Calculated properties

Compound; System; Theory; Remark; Result
metal-to-metal interface of fcc Ir(111) with an interfacial Si dose of 3.5 × 10¹⁴ at/cm²; aligned leads with parallel close-packed rows, layers given bottom to top; DFT (r2SCAN); "this method missed its lab check; an idealized interface; the parted faces rebuild"; W_sep,min 4.58 J m⁻²
symmetric Σ25 (710) [001] tilt boundary in bcc tungsten; -; DFT (PBEsol); not checked against measurements; ideal work of separation 6.43 J m⁻²
the Σ31 (651)[-111] symmetric tilt grain boundary in bcc Mo; -; DFT (PBEsol); not checked against measurements; ideal work of separation 4.82 J m⁻²
metal-to-metal interface of fcc Cu(111) with an interfacial C dose of 3 × 10¹⁴ at/cm²; aligned leads with parallel close-packed rows, layers given bottom to top; DFT (r2SCAN); "this method missed its lab check; an idealized interface"; W_sep,min 2.79 J m⁻²